non-crystalline InGaZnO4 formed by cooling at 270 kelvin per picosecond, O atom (neighbours Zn at 1.88 Å (which has 4 O), Zn at 1.97 Å (3 O), Zn at 1.98 Å (4 O), Zn at 2.05 Å (4 O); 2.69 Å from the defect) at an O vacancy holding one H (charge -1; as H on metal; the missing O was bonded to 1 In, 1 Ga and 2 Zn; nearest metals Ga at 1.7 Å, Zn at 1.9 Å, In at 2.1 Å, Zn at 2.2 Å and Zn at 3.4 Å); HSE06 ΔSCF on r2SCAN geometries (remark: not checked against measurements; a learned potential made the glass; metals trap two of the electrons, and in HSE06 such forms are almost never as stable as charge +1; without the cell's charged background, about 0.2 eV higher per unit of positive charge); core-level O 1s binding-energy shift (relative to its element's mean in the defect-free film) -0.13 eV
amorphous In-Ga-Zn oxide (In:Ga:Zn = 5:1:6), O atom (neighbours Zn at 1.94 Å (which has 3 O), Zn at 1.98 Å (4 O), Zn at 1.98 Å (4 O), In at 2.16 Å (5 O); 3.17 Å from the defect) at an O vacancy (charge +2; the missing O was bonded to 1 In and 2 Zn; nearest metals In at 2.2 Å, Zn at 2.7 Å, Zn at 2.8 Å, Zn at 2.8 Å and Zn at 3.0 Å); r2SCAN ΔSCF (remark: not checked against measurements; a learned potential made the glass; includes a lasting rearrangement of the glass; without the cell's charged background, about 0.2 eV higher per unit of positive charge); core-level O 1s binding-energy shift (relative to its element's mean in the defect-free film) 0.51 eV
α-cristobalite SiO2(101) with 4.9 single silanols per nm², O atom (in C10H10LaO3; bonded to 2 O) of the adsorbed product of the step O-La(C5H5)2* + O3 → O-La(C5H5)(C5H5O3)* (earlier: LaCp3 binds at O-H and loses Cp as CpH), coverage 0.61 per nm²; r2SCAN ΔSCF on r2SCAN+rVV10 geometries (remark: not checked against measurements; the product may have lower forms; less sure, as electrons probably drifted into a level that the hole pulls down); core-level O 1s binding-energy shift (relative to O bonded to 2 O in gaseous O3) -7.90 eV; final-state (screening) part of the O 1s shift (relative to O bonded to 2 O in gaseous O3) -2.59 eV
amorphous Al2O3 on amorphous InGaZnO4, O atom (bonded to 4 Al at 1.84 to 2.15 Å; 2.8 Å from the defect's centre; 3.2 Å into the amorphous Al2O3 from the interface) at In on Al's site (charge 0; 1.4 Å into the amorphous Al2O3 from the interface) in a stack; PBEsol ΔSCF on HSE06 geometries (remark: atoms' shifts narrowly missed their lab check; one small model of the interface; includes a wider rearrangement of the stack; atoms move off their sites); core-level O 1s binding-energy shift (relative to the same atom without the defect) 0.29 eV; initial-state part of the O 1s shift (relative to the same atom without the defect) 0.48 eV; final-state (screening) part of the O 1s shift (relative to the same atom without the defect) -0.19 eV